Simulation summary

[vdW-DF2] (010)-oriented monoclinic ordered In0.4Ga0.6As0.6Sb0.4 surface in Cm, monoclinic, t_film = 8.5 Å (remark: doubtful: it includes the strain energy of another functional's geometry): specific surface energy = 0.4 J/m2
[r2SCAN+SOC] hexagonal TiSe (titanium(II) selenide) in P-6m2, hexagonal, (11-20) facet, t_film = 11.8 Å (remark: doubtful: it includes the strain energy of another functional's geometry): specific surface energy = 1.3 J/m2
[MACE-MPA-0 (machine-learned potential)] (010)-oriented orthorhombic Pt3PdGe2 surface in Pmc21, orthorhombic, t_film = 15.2 Å: specific surface energy = 1.0 J/m2
[CHGNet 0.3.0 (machine-learned potential)] (010)-oriented orthorhombic CoVGe surface in Pnma, orthorhombic, t_film = 5.5 Å: specific surface energy = 1.4 J/m2
[MS-PBEl] (100)-oriented orthorhombic Cu2Ti surface in Cmcm, orthorhombic, t_film = 15.7 Å (remark: doubtful: it includes the strain energy of another functional's geometry): specific surface energy = 2.2 J/m2
[LDA] (010)-oriented orthorhombic YAsS surface in Pnma, orthorhombic, t_film = 3.8 Å (remark: doubtful: it includes the strain energy of another functional's geometry): specific surface energy = 0.9 J/m2
[PET-OMat-S (machine-learned potential)] (110)-oriented cubic Co2TiSi surface in Fm-3m, cubic, t_film = 6.0 Å: specific surface energy = 1.8 J/m2
[SOGGA] (110)-oriented tetragonal AlCo2W surface in P4/mmm, tetragonal, t_film = 3.8 Å (remark: doubtful: it includes the strain energy of another functional's geometry): specific surface energy = 3.1 J/m2
[MEAM (force field)] VPt7 in I4/mmm, (100) surface, 7.8 Å film: specific surface energy = 2.4 J/m2
[Stillinger-Weber (force field)] (010)-oriented orthorhombic ordered Cd0.5Zn0.5S surface in Pmc21, orthorhombic, t_film = 13.8 Å: specific surface energy = 0.8 J/m2
[r2SCAN+D3(BJ)] (010)-oriented orthorhombic Mo2V surface in Cmcm, orthorhombic, t_film = 13.0 Å: specific surface energy = 3.6 J/m2
[HSE06] (10-10)-oriented hexagonal CuY3Mg3Si2 surface in P-62m, hexagonal, t_film = 18.5 Å (remark: doubtful: it includes the strain energy of another functional's geometry): specific surface energy = 1.3 J/m2
[r²SCAN] InAu7Ge2 in I4/mmm, (100) surface, 8.7 Å film (remark: doubtful: the cells may differ in a second way, such as a distortion that only some of them made, so their differences needn't come from the stated change): specific surface energy = 0.5 J/m2
[HSE06] (110)-oriented cubic AlCoIrMg surface in F-43m, cubic, t_film = 8.4 Å (remark: doubtful: it includes the strain energy of another functional's geometry): specific surface energy = 1.0 J/m2
[PBEsol] (11-20)-oriented rhombohedral Ba4N2HBr surface in R-3m, rhombohedral, t_film = 10.0 Å: specific surface energy = 0.5 J/m2
[HSE06] (010)-oriented monoclinic Hf2Se3 surface in C2/c, monoclinic, t_film = 22.3 Å (remark: doubtful: it includes the strain energy of another functional's geometry): specific surface energy = 0.6 J/m2